DFT results

With HISS, we obtain for interstitial hydrogen in amorphous indium tungsten oxide (In:W = 14:1) (mean over sites, EF = E_CBM, vs. ½H₂) (remark: a learned potential made the glass; not checked against measurements; single trapped electrons weren't searched, and may be lower in hybrids; some of its traps are shallow in r2SCAN, and may ionise in a larger cell) a defect formation energy E^f[X^q] for q = -1 of 0.41 eV. With hybrid DFT (HSE06), we obtain for oxygen vacancy in amorphous In–W–O (In:W = 5:1) (mean of 6 O sites each with 3 In nearest neighbours, EF = E_CBM, ½O₂ reference) (remark: a learned potential made the glass; not checked against measurements; single trapped electrons weren't searched, and may be lower in hybrids) a defect formation energy E^f[X^q] for q = +2 of 3.45 eV. With r2SCAN+rVV10, we obtain for a tungsten vacancy close to the a-HfO₂/ML-WSe₂ interface (3.2 Å into the monolayer WSe2 from interface 2, at a site bonded to 6 Se, Fermi level at the VBM of monolayer WSe2, against bcc W) (remark: one site in one model; the carrier is trapped on other atoms nearby; not converged with the cell's size; not checked against measurements) an E^f (q = -3) of 6.81 eV and an E^f (q = -4) of 7.96 eV. Calculations on H interstitial in the interfacial region of HfO₂ on In-terminated (001) InP (0.5 Å into the amorphous HfO2 from interface 2, the lower cation-terminated (001) face of InP against HfO2, bonded to 1 H at charge +1, bonded to 1 Hf + 1 In at charge -1, Fermi level at the VBM of InP, against H2 molecules) with DFT (r2SCAN) (remark: one site in one model; not checked against measurements) yield an E^f (q = -1) of 1.64 eV. With HISS, we obtain for O interstitial near the Si(001) interface with Al₂O₃ (1.9 Å into the Si from interface 2, the lower (001) face of Si against Al2O3, bonded to 2 Si at charge 0, bonded to 2 Si at charge -2, Fermi level at the VBM of Si, against O2 molecules) (remark: one site in one model; includes a wider rearrangement of the stack; its rebonding leaves an atom further out short of a bond; not converged with the cell's size; its depth differs with its charge; not checked against measurements) an E^f (q = -2) of -0.53 eV. With r2SCAN+rVV10//rev-vdW-DF2, we obtain for HCOO adsorbed on (CH₃)₃CN-precovered Mo(110) with 2.9 (CH₃)₃CN per nm² (lateral cell area: 1.75 nm²) (remark: the same calculation in rev-vdW-DF2 missed its lab check on clean surfaces) a formation energy relative to H₂O(g), CH₄(g) and H₂(g) of 0.04 eV. With hybrid DFT (HSE06), we obtain for interstitial O near the interfaces of Hf₀.₅Zr₀.₅O₂ over SiO₂ on Si(001) (1.5 Å into the amorphous SiO2 from interface 2, the first interface of SiO2 with Hf0.5Zr0.5O2, bonded to 1 O + 1 Si at charge 0, bonded to 2 Si at charge -2, Fermi level at the VBM of Si, against O2 molecules) (remark: one site in one model; not checked against measurements) an E^f (q = 0) of 1.32 eV. Calculations on adsorbed CHCHC on Ir(211) with preadsorbed O at 5.5 atoms/nm² (lateral cell area: 1.09 nm²) with rev-vdW-DF2 (remark: this method missed its lab check on clean surfaces) yield a formation energy with CH₄(g) and H₂(g) as reference states of 2.84 eV and a shift in adsorption energy vs. the clean surface (positive if weaker) of 0.73 eV. Calculations on interstitial Si near the interface of Si4O5N2 on Si(001) (1.2 Å into the Si from interface 1, bonded to 1 N + 1 O + 1 Si at charge +2, bonded to 1 N + 3 Si at charge 0, Fermi level at the VBM of Si, against Si) with DFT (r2SCAN) (remark: one site in one model; not checked against measurements) yield an E^f (q = +2) of 2.77 eV, an E^f (q = +1) of 2.89 eV and an E^f (q = 0) of 3.00 eV. Calculations on interstitial H near the interface of SiO2 on GaN(1-100) (1.9 Å into the amorphous SiO2 from interface 2, bonded to 1 O at charge +1, bonded to 1 Si at charge -1, Fermi level at the VBM of GaN, against H2 molecules) with hybrid DFT (HSE06) (remark: one site in one model; not checked against measurements) yield an E^f (q = +1) of -2.47 eV. Calculations on self-trapped holes (a peroxide at charge +2) in amorphous Ga-Zn oxide (Ga:Zn = 1:1) (on atoms within a few Å of an O site at the VBM, initially bonded to Ga (1.85 Å), Zn (1.92 Å) and Zn (2.04 Å), EF at the CBM, relative to the pristine film) with hybrid DFT (HSE06) (remark: a learned potential made the glass; not checked against measurements, and a related check on crystals missed; a single hole may be bound too weakly; one site in one model; a lower form of another sort isn't counted) yield a defect formation energy E^f[X^q] for q = +1 of 2.78 eV. With HISS, we obtain for W_Ga point defect close to the interface of amorphous HfO₂ on amorphous InGa₃Zn₂O₈ (0.9 Å into the amorphous InGa3Zn2O8 from interface 2, at a site bonded to 4 O, Fermi level at the VBM of amorphous InGa3Zn2O8, against bcc W and α-Ga) (remark: one site in one model; a charge may be bound only by the small cell; a hybrid's energy for a metal is a doubtful reference; not checked against measurements) an E^f (q = -1) of 7.74 eV.